Within r2SCAN+U, YMo16O44 in P1 is found to have a net magnetic moment of 0.02 μB/atom.
TlIn3S5 in C2/m was studied in r2SCAN+rVV10, where its density equals 5.52 g/cm³, its energy above competing phases equals -7 meV/atom and its cohesive energy equals 3.61 eV/atom.